DFT results

[PET-OMAD-S (machine-learned potential)] Au9Ca2Sn (C2/m), Pd_Au (6-fold site), 1-in-27 replacement: ΔE_sub = -0.28 eV
[r2SCAN meta-GGA] Ba3La4O9 (R3), Br_O (site 3 of 3), 1-in-18 replacement: ΔE_sub = 2.87 eV
[DFT (PBEsol)] B4CrFe2Mg (Pmmm), N_B (3-fold site), 1-in-16 replacement: ΔE_sub = 3.45 eV
[HSE06 hybrid DFT] beta-lead monoxide, Na_Pb, 1-in-16 replacement (remark: doubtful: it includes the strain energy of another functional's geometry): ΔE_sub = 1.17 eV